Simulation summary

* C₂H₇N₃O₂ [P1̄, no. 2]: HISS m_e* 3.00 m_0
* Au2 Hg1 S3 Se1 Si1 [Cm, no. 8], at the lattice parameters of Ag₂HgSiS₃Se: evGW0@r2SCAN calculated VBM–CBM gap 1.20 eV
* Pb2 S1 Te1 [R3̄m, no. 166], 25% unlike-species pairs, R3̄m ordering: DFT-PBEsol atomic volume 29.3 Å^3/atom
* SnH2F2 [C2/c]: mBEEF (remark: doubtful: it includes the strain energy of another functional's geometry) E_f -1.21 eV per atom
* CH₆BF₄N₃ [R3m, no. 160], at p = 1 GPa: DFT (LDA) (remark: doubtful) m_e* 2.07 m_0
* Pt1 Zn8 [I4/mmm, no. 139]: DFT-PBEsol (remark: without LO-TO splitting) highest phonon wavenumber at q = 0 (without LO–TO splitting) 192 cm^-1
* Cu1 Mg1 Ru1 Ta1 [F4̄3m, no. 216]: MACE-MPA-0 (machine-learned potential) E_f -0.08 eV per atom
* Ga1 Mg2 N1 [R3̄m, no. 166]: DFT-PBEsol (remark: without LO-TO splitting) highest phonon wavenumber at q = 0 (without LO–TO splitting) 517 cm^-1
* O6 Pb2 Sc1 Ta1 [P4/mmm, no. 123], at p = 8 GPa: PET-MAD-S 1.6 (machine-learned potential) atomic volume 12.8 Å^3/atom
* C₇H₄I₂Se [P2₁/m, no. 11], at the lattice parameters of C₇H₄Br₂Se: HSE06+D3(BJ) m_e* 1.54 m_0
* Ca2 Mo1 O5 [C2, no. 5], ε_biax = -0.75% in the (001) plane: SevenNet-0 (machine-learned potential) atomic volume 15.4 Å^3/atom
* Ga1 Si1 Te3 [C2/m, no. 12]: r2SCAN+D3(BJ) E_f -0.18 eV per atom